Computed values

formula; space group; method; lowest zone-center optical phonon frequency (negative if imaginary) [cm⁻¹]
ordered RbCl₀.₂₅Br₀.₇₅; #221; r2SCAN; 32.24